Calculated properties

crystal; space group; functional; bulk elastic modulus [GPa]; measured
Sc4Pt3PdO14; R-3m, rhombohedral; GGA-PBEsol; 220; -
HfYN2; R-3m, rhombohedral; r²SCAN; 223; -
Y2Ba3O6; Cmce, orthorhombic; r²SCAN; 89; -
NaO; R-3m; r²SCAN; 51; -
Ca5In2Te6; R-3m; r²SCAN; 36; -
Al2Tl2Hf8N5; P-3m1, trigonal; r²SCAN; 154; -
Ni12TaGe3; P4/mmm, tetragonal; GGA-PBEsol; 224; -
BiYO; P4/nmm, tetragonal; r²SCAN; 74; -
HgInPSe; R3m; r2SCAN+rVV10; 62; -
SnGa5Pt6; P-62m, hexagonal; GGA-PBEsol; 155; -
MoTe2O7; P2_1/c, monoclinic; r²SCAN; 30; -
BiSn2Co3VTaTi; Cm, monoclinic; GGA-PBEsol; 158; -
Y8O12F2; P-1, triclinic; r²SCAN; 141; -
Ba2IrO4; C2/c; r²SCAN; 90; -
CdMgAgTlSe4; P222_1, orthorhombic; r²SCAN; 48; -
Co3Ni2O8; C2/m, monoclinic; r²SCAN; 183; -
Li2MgPd2; P-3m1; r²SCAN; 47; -
V7SiO20; P-1, triclinic; r2SCAN+U; 29; -
TiAl2La2CaO9; P3c1, trigonal; r²SCAN; 198; -
Ag6BiO8(CO3); Imm2; r2SCAN+rVV10; 129; -
TaTiSrKN4; P4/nmm, tetragonal; r²SCAN; 98; -
Zn3Ga6Al4Ge3P16; P-43n; r2SCAN+rVV10; 89; -
scheelite WSrO4; -; r2SCAN+U; 73; bulk modulus 64 GPa
Y5Ge4Se14; P-1, triclinic; r2SCAN+rVV10; 29; -